Simulation summary

When Al<sub>3</sub>SbTe<sub>2</sub> in Immm, no. 71 is calculated with r2SCAN, the E<sub>form</sub> is -0.18 eV/atom. When Ni2Sn in Fd-3m is calculated with PBEsol, the E<sub>form</sub> is -0.06 eV/atom.